First-principles data

Calculations on a Zn atom (neighbours O at 2.03, 2.06, 2.09, 2.10 and 2.18 Å; nearest metal Zn at 2.82 Å) in amorphous InGaZnO4 (cooled at 3 K/ps) (defect-free, quenched sample 8) with r2SCAN ΔSCF (remark: not checked against measurements; a learned potential made the glass) yield a Zn 2p XPS binding energy shift vs. the mean over Zn atoms in the defect-free film of -0.25 eV.